1. isolated Co_ad on Cu(100) with a 1/4 ML Cl adlayer: r2SCAN+rVV10 (remark: the added element's arrangement is assumed) minimum adatom–Cl distance in the ground-state adsorption geometry 2.20 Å, vertical distance above the outermost atom of the clean surface, at the minimum-energy site 0.09 Å, Bader charge at the most stable site 0.63 e, unsigned Hirshfeld spin moment of the adatom in its ground-state adsorption site 1.98 Bohr magnetons